tetragonal CuAl2(110)/tetragonal CaO2(001) interface by r2SCAN+rVV10 with HSE06 band edges (remark: this method failed a lab check: a barrier's change between two metals on one substrate) -> ΦBn 2.53 eV, ΦBp 2.58 eV
hexagonal NbN(10-10)/rhombohedral CaCN2(01-12) interface by r2SCAN+rVV10 with HSE06 band edges (remark: this method failed a lab check: a barrier's change between two metals on one substrate) -> ΦBn 3.46 eV, ΦBp 1.39 eV
I4/mmm WSi2(001) on Fm-3m LuN(100) by r2SCAN+rVV10 with HSE06 band edges (remark: this method failed a lab check: a barrier's change between two metals on one substrate) -> ΦBn -0.38 eV, ΦBp 1.45 eV
Si(111) covered by Pt2Si, with Se segregation by r2SCAN with HSE06 band edges (remark: this method failed its lab check) -> ΦBn 0.36 eV, ΦBp 0.76 eV